First-principles data

Compound	Symmetry	Case	Functional	Remark	Result
MgMoSe4	C2/c	-	rVV10	-	wavenumber of the lowest-lying optical phonon at the Brillouin zone centre (negative if imaginary) -40.97 1/cm
Mo₃Au₂	I4/mmm, #139	-	PBEsol	-	wavenumber of the lowest-lying optical phonon at the Brillouin zone centre (negative if imaginary) 110.8 1/cm
Be2Sn2P3Bi	C2	-	PBEsol	-	formation energy from the elements -0.1 eV/atom
RbIrTe2	P63/mmc	-	HSE06	doubtful: it includes the strain energy of another functional's geometry	formation energy from the elements -0.7 eV/atom
Zn₂YSnN	P4/mmm, #123	on the lattice of Mg2YSnN	PBEsol	-	(ρλ)_c 45.56 10⁻¹⁶ Ω m²
Al	P6/mmm, #191	-	r²SCAN	-	wavenumber of the lowest-lying optical phonon at the Brillouin zone centre (negative if imaginary) -90.07 1/cm
NaCdSb	P4/nmm	-	r2SCAN+rVV10	-	calculated minimum direct energy gap 0.428 eV
ScZrSi₂Sb₂	P4mm, #99	-	PBEsol	-	bulk elastic modulus 100 GPa
Li₂BiIO₆	Fm3̄m, #225	-	r²SCAN	-	effective mass of electrons 0.30 m_e
cubic perovskite CsMgCl₃	-	-	PBEsol	-	atomic volume 25 Å3/atom
HfZrMn₂Fe₂P₄	C222, #21	-	TM	-	formation energy from the elements -0.9 eV/atom
Mn2FeB2	Cmmm	-	vdW-DF-cx	-	total magnetic moment per atom 1.1 μB/atom